DFT (r2SCAN) run on Ba3Er2Cu2PtO10 (C2/m, No. 12), calculated at 600 K finished: a-axis lattice thermal conductivity of a single 100 nm grain = 1.8 W/(m K), lattice thermal conductivity κL of an individual 100 nm crystallite along the b axis = 1.9 W/(m K), κL ∥ c (within one 100 nm grain) = 1.7 W/(m K)
DFT (r2SCAN) run on AgMgIrF6 (P-31c), at 300 K finished: a-axis lattice thermal conductivity of a single 100 nm grain = 2.0 W/(m K), lattice thermal conductivity κL of an individual 100 nm crystallite along the b axis = 2.0 W/(m K), κL ∥ c (within one 100 nm grain) = 0.78 W/(m K)
r²SCAN+U run on Ca2Mo3O8 (P-1, No. 2), calculated at 300 K finished: a-axis lattice thermal conductivity of a single 100 nm grain = 4.8 W/(m K), lattice thermal conductivity κL of an individual 100 nm crystallite along the b axis = 6.8 W/(m K), κL ∥ c (within one 100 nm grain) = 4.2 W/(m K)
DFT (r2SCAN) run on melilite-type Y2Be2SiO7, calculated at 300 K finished: a-axis lattice thermal conductivity of a single 100 nm grain = 4.8 W/(m K), lattice thermal conductivity κL of an individual 100 nm crystallite along the b axis = 4.8 W/(m K), κL ∥ c (within one 100 nm grain) = 4.2 W/(m K)
DFT (r2SCAN) run on Gd6WO12 (R-3), at 600 K finished: a-axis lattice thermal conductivity of a single 100 nm grain = 1.8 W/(m K), lattice thermal conductivity κL of an individual 100 nm crystallite along the b axis = 1.8 W/(m K), κL ∥ c (within one 100 nm grain) = 2.1 W/(m K)
r²SCAN+rVV10 run on Nb3SBr7 (P3m1), at 300 K finished: a-axis lattice thermal conductivity of a single 100 nm grain = 3.5 W/(m K), lattice thermal conductivity κL of an individual 100 nm crystallite along the b axis = 3.5 W/(m K), κL ∥ c (within one 100 nm grain) = 0.71 W/(m K)
DFT (r2SCAN) run on Li2ZrTeO6 (R3, No. 146), calculated at 300 K finished: a-axis lattice thermal conductivity of a single 100 nm grain = 4.9 W/(m K), lattice thermal conductivity κL of an individual 100 nm crystallite along the b axis = 4.9 W/(m K), κL ∥ c (within one 100 nm grain) = 5.5 W/(m K)
DFT (r2SCAN) run on Dy3NiGaS7 (P63, No. 173), calculated at 300 K finished: a-axis lattice thermal conductivity of a single 100 nm grain = 1.0 W/(m K), lattice thermal conductivity κL of an individual 100 nm crystallite along the b axis = 1.0 W/(m K), κL ∥ c (within one 100 nm grain) = 1.7 W/(m K)